Calculated properties

Within DD-RSH-CAM, F substituting for O in Al2CO in I-42d (1 in 8) (remark: doubtful) is found to have a net spin moment of the cell of 0.000 μB and a largest spin moment on one atom of 0.000 μB. Within vdW-DF, Re at the Mg position in B4 magnesium selenide (substituted fraction x = 1/36) (remark: doubtful: the run may have ended in a false, metastable or unconverged electronic or spin state) is found to have a net spin moment of the cell of 1 μB and a largest spin moment on one atom of 0.686 μB. A neutral Zn vacancy defect (site 3 of 3) in zinc monoxide in R3m (24-atom supercell) was studied in BEEF-vdW, where its net spin moment of the cell equals 1.912 μB and its largest spin moment on one atom equals 0.319 μB. Sn at the Al position in SrGaAlS4 in P4/nbm (substituted fraction x = 1/4) was studied in r2SCAN+rVV10, where its net spin moment of the cell equals 1 μB and its largest spin moment on one atom equals 0.183 μB.